r2SCAN predicts that Pt4 Ti1 Zn3 in Pmma has an electrons per atom (filled shells, Ti 3d) of 2.9, a band centre from the Fermi level (filled shells, Ti 3d) of -2.89 eV, an electrons per atom (filled shells, Pt 5d) of 9.2, a band centre from the Fermi level (filled shells, Pt 5d) of -3.71 eV, an electrons per atom (filled shells, Zn 3d) of 10 and a band centre from the Fermi level (filled shells, Zn 3d) of -7.53 eV.
r2SCAN gives Cu4 Si2 Zr3 in P-62m a colour CIELAB (L*) of 78, a colour CIELAB (a*) of -1, a colour CIELAB (b*) of 0.00 and a colour CIELAB (C*) of 1.
r²SCAN+rVV10 predicts that C23H16S in P-1 has a field gradient Vzz (S) of -18.8 ×10²¹ V/m², a field gradient's asymmetry (S) of 0.99, a quadrupole coupling size (S) of 31.6 MHz and a highest NQR line (S) of 18.2 MHz.
r2SCAN predicts that Pd1 Sn1 Y1 in P-62m has a states at Fermi level with spin-orbit coupling of 0.55 per eV per atom.
r²SCAN shifted to the HSE06 gap predicts that Li2 O12 P4 Pd1 in P-1 has an onset of direct absorption at 1 per μm of 4.16 eV, a theoretical onset above band gap of 0.06 eV, an onset of direct absorption at 10 per μm of 5.47 eV, a direct absorption at 589 nm of 0.00 per μm and an efficiency of an ideal solar cell 0.5 μm thick by direct absorption of 0.0 %.
r2SCAN gives In1 Mg5 Sc6 in Cmmm a mean Bader charge (Sc) of 1.01 e, a mean Bader charge (Mg) of -0.67 e and a mean Bader charge (In) of -2.72 e.
r2SCAN gives La2 P4 Pd3 in P-4m2 a formation energy of -1.14 eV per atom.
HSE06 predicts that Al2 Ba1 O8 Ti2 in P-3 has a theoretical least direct gap of 6.59 eV and a theoretical band gap with spin-orbit coupling of 6.57 eV.